Calculated properties

Calculations on Ni₄SiHf₃ (space group Pm) with PET-OMat-S (machine-learned potential) yield a frequency of the lowest Γ-point optical mode (negative values denote imaginary frequencies) of 60.13 1/cm.